First-principles data

Ar bound to the Al vacancy in RuAl in Pm-3m, No. 221 was studied in RPBE on rescaled r2SCAN geometries (remark: not checked against measurements; the small cell strains the interstitial, raising its energy; the lone vacancy reconstructs, with one Ru atom moved from its own site to a site of Al), where its log₁₀ c_v for 50% Ar trapping at 100 °C (c_v in vacancies per host atom) equals -75.0, its log₁₀ c_v for 50% Ar trapping at 400 °C (c_v in vacancies per host atom) equals -41.5 and its log₁₀ c_v for 50% Ar trapping at 800 °C (c_v in vacancies per host atom) equals -25.9.
A freestanding 3.02 nm thick membrane with (111) surface orientation, made of W in Im-3m, No. 229 (33 ML thick) was studied in PBEsol on rescaled r2SCAN geometries, where its density of states at the Fermi level equals 0.443 states/(eV atom).
the surface reaction MoBr4(ads) + SiH3(ads) → MoBr3(ads) + SiH3Br(ads) on Si-terminated Mo3Si(110) was studied in RPBE//rev-vdW-DF2 (remark: this method puts whole depositions too far uphill), where its reaction energy for separately adsorbed reactants and products equals -0.58 eV.
The band of the Mo-C stretch of C bonded to Mo and O (the lower in wavenumber of 2 such; one mode per cell) at the reacting site after the step Mo(CO)6 → Mo(CO)5* + CO on α-cristobalite SiO2(101) with 4.9 single silanols per nm² (1.6 nm² cell) was studied in r2SCAN+rVV10 (remark: the product may have lower forms), where its average length of the stretching bonds equals 2.037 Å, its Cartesian harmonic force constant k coupling the two atoms along their bond equals 4.7 eV/Å² and its portion of the band attributable to the stated motion equals 67 %.
a free-standing (100) slab of nonpolar orthorhombic (Pbcn) HfO2 with 6 cation layers (hkl in the 4.9 × 5.7 × 5.2 Å cell setting, 1 HF/30 Å² adsorbed on each face) was studied in HSE06 on r2SCAN+rVV10 geometries (remark: not checked against measurements; sensitive to the arrangement of H; the k-mesh can miss a band edge), where its ionisation energy (mean of both faces) equals 9.00 eV, its electron affinity referenced to the mean vacuum level of the two surfaces equals 2.73 eV and its calculated band gap (counting any surface states) equals 6.26 eV.
The reaction [C6H6N]* + Ru(tmm)(CO)3 → [C6H6N]Ru(tmm)(CO)2* + CO (Ru(tmm)(CO)3 = tricarbonyl(trimethylenemethane)ruthenium) at a full inhibitor layer of aniline (bound by aniline → C6H6N* + ½ H2; 4.5 per nm²) on clean TiN(100) surface (simulation cell cross-section 1.78 nm²) was studied in rev-vdW-DF2//r2SCAN+rVV10 (remark: not checked against measurements; from a constrained structure, not a true saddle), where its TS energy relative to separated reactants equals 5.57 eV.
Within PBEsol, CaZrO3 perovskite ((001) film, +1% epitaxial strain, P21/m phase, pseudocubic a ≤ b, monodomain, at constant strain and T = 0 K) (remark: not checked against measurements) is found to have a secant permittivity along the film normal between ±1 MV/cm of 29.7, an out-of-plane ΔP at 1 MV/cm of 2.54 μC/cm2 and an energy density ∫E dP on charging to 1 MV/cm along the surface normal of 1.27 J/cm³.
Tetrakis(dimethylamido)zirconium adsorbed on bare Mo(110) (1.12 nm² cell) was studied in transition-state theory on rev-vdW-DF2//r2SCAN+rVV10 (remark: this method missed its lab check on desorption; crowded by its periodic images), where its Arrhenius activation energy E_a,des for desorption of the intact molecule, T = 250 °C equals 3.39 eV, its log10 of the first-order rate constant for molecular desorption in s⁻¹ at 150 °C equals -16.9, its log10 of the first-order rate constant for molecular desorption in s⁻¹ at 250 °C equals -9.2, its log10 of the first-order rate constant for molecular desorption in s⁻¹ at 350 °C equals -4.0 and its log10 of the first-order rate constant for molecular desorption in s⁻¹ at 450 °C equals -0.2.
A Bi atom occupying a Sn lattice site (Bi_Sn) in alpha-SnO in P4/nmm, No. 129 was studied in r2SCAN+rVV10 with HSE06 band edges + a hydrogenic model with r2SCAN's band mass (remark: an unsure finite-size correction; spin-orbit coupling matters here, and is left out; this method missed its lab check), where its (+/0) charge transition level above the VBM equals 0.26 eV and its (+/0) charge transition level below the CBM equals 0.01 eV.
Within HSE06, an O vacancy holding one H in amorphous In-Zn oxide (In:Zn = 5:1) (remark: a learned potential made the glass; not checked against measurements; leaves out levels buried in the valence band; some of its traps are shallow in r2SCAN, and may ionise in a larger cell) is found to have a σ_sites of the occupied KS defect level, charge -1 of 0.31 eV.
the surface reaction SiH2Cl2_ads → SiHCl2_ads + H_ads on Ti5Si3(0001), Si/Ti termination was studied in rev-vdW-DF2 (remark: not checked against measurements; the program warned about an electronic state), where its reaction energy for separately adsorbed reactants and products equals -1.22 eV.
La on Zr's site in ZrSiO4 in I41/amd (in its lowest form at each charge) was studied in HSEsol (remark: not checked against measurements), where its relaxation volume (charge state -1, electron reservoir at the VBM) equals 17.1 Å^3, its Ω_rel for q = -1 with E_F at the conduction-band minimum equals 13.1 Å^3, its change in formation energy per unit tensile biaxial strain in the (001) plane for charge state -1 with the Fermi level at the valence band maximum equals -336 meV/% and its first derivative of the defect formation energy with respect to tensile strain, [100] uniaxial stress, q = -1, Fermi level pinned at the top of the valence band equals -159 meV/%.